Calculated properties

* PtNbSSe3 in P3m1, no. 156, S_i^0, 24 atoms per supercell: PBE+D3(BJ) DOS within ~0.4 eV of EF 0.344 states/eV per atom
* 4H-ZnS, v_Zn^0 (site 1 of 2), 32-atom cell, Zn-rich growth conditions: DFT (r2SCAN) (remark: doubtful: it includes the strain energy of another functional's geometry) E_f 4.6 eV
* GaInPAs in R3m, no. 160: hybrid DFT (HSE06) calculated bandgap 0.7 eV
* ZnCd3Te2Se2 in Cmm2, no. 35: RPBE (remark: doubtful: it includes the strain energy of another functional's geometry) E_form -0.6 eV per atom
* rocksalt LiCl(1 1 0) surface, 3.6-Å-thick slab: DFT (PBEsol) conduction band minimum below the vacuum level 1.7 eV
* orthorhombic GeS in Pnma, no. 62, two-dimensional (2D) nanosheet, 1-layer slab: rev-vdW-DF2 mean nearest-neighbour (NN) spacing 2.417 Å, geometric thickness (center to center of the outermost atoms) 2.601 Å, lattice parameter along the a axis 3.660 Å, b 4.354 Å
* TiP-type ZrAs in P63/mmc, neutral As vacancy (site 2 of 2), 32-atom cell, As-rich: DFT (PBE) E_f 3.7 eV
* ordered Sc0.5Al0.5N(1 1 0) surface in P4/mmm, no. 123, 4.3-Å-thick slab: DFT (PBEsol) VBM depth below vacuum 3.6 eV
* ZrCs2PAs(1 0 0) surface in Immm, no. 71, 5.2-Å-thick slab: DFT (PBE) mean nearest-neighbour (NN) spacing 2.888 Å, slab thickness between the outermost nuclei 4.371 Å, minimum atomic pair distance r_min 2.351 Å
* ordered In0.2Ga0.8As(1 0 0) surface in I-4, no. 82, 18.2-Å-thick slab: DFT (PBEsol) conduction band minimum below the vacuum level 4.1 eV
* VSe2 in P-3m1, no. 164, two-dimensional (2D) nanosheet, 1-layer slab: vdW-DF-cx (remark: not the ground state; doubtful: it includes the strain energy of another functional's geometry) E_form -0.6 eV per atom
* β-Si3N4, v_Si^0, 28 atoms per supercell: DFT-LDA (remark: doubtful: the moment doesn't fit the electron count, so bands are partly filled on this k-mesh) total spin magnetic moment of the cell 3.286 Bohr magnetons, highest spin moment of any atom 0.774 Bohr magnetons
* NbTiSiGe in Cm, no. 8, Mn_Ti, substitution level 1/8: DFT (PBE) lattice parameter along the a axis 8.900 Å, b 3.601 Å, unit-cell edge length c 4.637 Å, mean distance between the dopant and its 12 nearest neighbours 2.824 Å, change in average atomic volume -0.724 %
* ordered Mg0.5Hg0.5Te(11-20) surface in R3m, no. 160, 9.2-Å-thick slab: HSE06@PBE calculated bandgap 2.0 eV
* ZrMg4N4 in P-43m, no. 215, Na_Mg (site 2 of 2), substitution level 1/16: DFT (PBE) energy of substitution 2.5 eV
* MoTaSe4 in Cm, no. 8, v_Se^0 (site 2 of 4), 36 atoms per supercell: DFT (r2SCAN) DOS within ~0.4 eV of EF 0.406 states/eV per atom